Simulation summary

With GGA-PBEsol, we obtain for Cu3Co in I4/mmm a crystallographic density Dx of 9.315 g/cm^3, a mean nearest-neighbour distance of 2.494 Å, a lattice parameter along the a axis of 3.578 Å, a cell length c of 6.951 Å and a mean Cu-site bond distance (CN = 12) of 2.506 Å.

Calculations on W2Ca2N5 in C2/m (+4.5% [010]/[001] shear strain) with GGA-PBEsol yield an average DOS within approximately ±0.2 eV of the Fermi level of 0.196 states/eV per atom, a ΔE vs. the undeformed cell of 5.136 meV/atom and a shear stress of 2.503 GPa.